Computed values

surface reaction CCCC* → 2 C2* over the Si-terminated (112) plane of tetragonal MoSi2; r²SCAN+rVV10//rev-vdW-DF2 (remark: not checked against measurements); ΔE_rxn (species adsorbed separately) 1.02 eV
coherently strained Ru on Cu(111); RPBE (remark: the same calculation in r2SCAN+rVV10 missed its lab check on wetting); differential formation energy per atom of monolayer 1, unstrained bulk metal reference (wetting if negative) 0.86 eV; formation energy per atom of monolayer 2 relative to the unstrained bulk metal 0.06 eV; formation energy per atom of monolayer 3 relative to the unstrained bulk metal 0.17 eV; formation energy of the first monolayer per unit area, from the bulk metal and the bare substrate 2.36 J m-2; energy released per atom on forming the first monolayer from free gas-phase atoms (positive if exothermic) 5.12 eV; overlayer-to-subsurface energy difference per atom, E_sub − E_surf, for the first ML capped by one substrate layer -0.13 eV
gas-phase ion-pair formation e⁻ + EtCOMe → CH3CH2CO⁺ + CH3⁻ + e⁻, parent molecule: 2-butanone; ωB97M-V//ωB97X-D3(BJ) (remark: not checked against measurements); thermodynamic threshold (T = 0 K) 10.26 eV
the sublimation 1/2 Zr2(NMe2)8(s) → ZrC8H24N4(g), molecular crystal, space group C2/c, 2 formula units per primitive cell, hypothetical packing copied from the Hf analogue; rev-vdW-DF2 (remark: this method missed its lab check on differences between like compounds; this functional's sublimation energies depend on the pseudopotentials); E_sub (no ZPE or thermal corrections) 106.9 kJ/mol; latent heat of sublimation at 298 K 100.7 kJ/mol
single gas-phase pair of neutral Nb and Te atoms, most stable electronic state found, plus sign indicates excess positive charge on the Te side; scalar-relativistic r²SCAN; dipole moment at a separation of 2.4 Å -4.42 D
an isolated pair of neutral Ru and Hg atoms, lowest electronic state found, positive if the Hg end is positive; scalar-relativistic r²SCAN; dipole moment at a separation of 1.5 Å -0.37 D; dipole moment at a separation of 1.6 Å -0.31 D; dipole moment at a separation of 1.8 Å -1.23 D; dipole moment at a separation of 2 Å -1.05 D; dipole moment at a separation of 2.2 Å -0.11 D; dipole moment at a separation of 2.4 Å -0.02 D
gas-phase negative ion formation via e⁻ + SiClBr2I → SiClBrI + Br⁻; ωB97M-V//ωB97X-D3(BJ) (remark: not checked against measurements); thermodynamic threshold (T = 0 K) 0.51 eV
a-InGaZnO (In:Ga:Zn = 4:1:1), O atom (bonded to 3 In and 1 Zn at 2.01 to 2.23 Å), quenched, defect-free, sample ID 3; HSE06 on r²SCAN geometries (remark: such values missed their lab check; a learned potential made the glass); C_Q(¹⁷O) 3.61 MHz